First-principles data

Crystal; Space group; System; Theory; Remark; Result
monoclinic InGaZnO4; P2/m; Zn–W defect pair (ZnGa–WIn), Ga and Zn ordered in rows, charge 0, spin 1, on the In site with 6 O at a mean 2.19 Å, about Cs symmetry, nucleus: In with 6 O at 2.14 to 2.24 Å, 3.34 Å from the atom with the most spin, mean of 2 alike; r2SCAN on HSE06 geometries; sensitive to the k-mesh; "e²Qq/h of ¹¹⁵In 146 MHz; integrated spin magnetization in the atom's Voronoi volume 0.021 electrons"
Ge-H bond oxidation by aqueous ClO⁻ (SiGe cluster model GeH2(SiH3)-H); -; oxidation by a one-step mechanism, 1 mol dm⁻³ etchant, 3 explicit water molecules added; DLPNO-CCSD(T)/CBS//B3LYP-D4 plus ωB97M-V/SMD solvation; "this method missed its lab check; B3LYP-D4 and ωB97M-V disagree, so the saddle may be misplaced; only the oxidant's O transfer was searched, and its Cl transfer may be much faster; ωB97M-V's barriers for Ge and SiGe are far above those from measured etch rates"; "Gibbs free energy barrier at 25 °C (largest rise from the reactants or any preceding minimum) 120.5 kJ/mol; log10 of the Eyring rate constant per bond (s⁻¹) at 25 °C and 1 M etchant -8.3"
bare (110) surface of GaAs; -; etch step CH3Cl(g) → CH3 (on 1 As) + Cl (on 1 Ga) (CH3Cl breaking its C-Cl bond), 1.35 nm² surface cell; r2SCAN+rVV10; -; "dipole change Δμ per cell along the outward surface normal (TS minus starting surface) 0.06 e Å; change in outward dipole moment per cell from the initial surface to the adsorbed products -0.11 e Å"
diffusion of the pair of substitutional Al and a vacancy on Si sites along the (211) twin boundary in C11b WSi2; -; -; GGA-PBEsol; not checked against measurements; defect formation energy at the boundary minus that of the same defect in bulk WSi2 -1.04 eV
diamond (C); -; S–Al defect pair (SC–AlC), charge -1, atom: C with 3 C at 1.51 Å and 1 Al at 1.74 Å, 1.7 Å from the defect; PBEsol ΔSCF on r2SCAN geometries; "such values missed their lab check; one k-point can split like atoms by about 0.3 eV"; ΔBE(C 1s) vs. defect-free bulk -2.87 eV
Si2Cl6 on the Si-terminated PtSi(011) surface (axes b < a < c) with a precoverage of 5.7 Cl per nm²; -; surface cell area 1.58 nm²; RPBE//rev-vdW-DF2; "the same calculation in rev-vdW-DF2 missed its lab check on clean surfaces; the surface itself rearranges"; "adsorption energy E_ads (negative = bound) 0.19 eV; adsorption energy relative to that on the clean surface (positive = destabilized) -0.16 eV"
inward diffusion of N at the Mo(100) surface; -; the most weakly bound atom of an adsorbed layer of 10.1 N atoms/nm² (8 per cell), with the others left on the surface, from its most stable site up to 2.15 Å deep to that 2.15 to 4.3 Å deep; RPBE + harmonic transition-state theory on rescaled rev-vdW-DF2 geometries and vibrations; not checked against measurements; "rate constant at 200 °C expressed as log₁₀(k/s⁻¹) -5.3; rate constant at 300 °C expressed as log₁₀(k/s⁻¹) -2.2; rate constant at 400 °C expressed as log₁₀(k/s⁻¹) 0.1"
alpha-quartz GeO2; P3121; H–H defect pair (H_i–H_i), charge +1, spin 1/2, about C1 symmetry, nucleus: O with 1 H at 0.98 Å and 2 Ge at 1.80 to 2.19 Å, 2.19 Å from the atom with the most spin; DD-PBE0 on HSE06 geometries; this charge is never the stable one; "¹⁷O isotropic hyperfine coupling constant -224 MHz; uniaxial hyperfine constant b of the oxygen-17 nucleus (A∥ = a + 2b) -16.9 MHz; ¹⁷O quadrupole coupling constant 7.32 MHz; integrated spin magnetization in the atom's Voronoi volume 0.123 electrons"